1. wurtzite-phase ZnO (0001) layer between two grounded C-terminated TiC (111) contacts, single-domain film of 8 cation layers, sharp interfaces, rocksalt TiC electrodes strained to the film lattice: r2SCAN+rVV10 (remark: not checked against measurements; the electrode is strained by up to 5.7%; an electrode reconstructed) out-of-plane strain at the film center relative to bulk with the same in-plane lattice parameters 0.1 %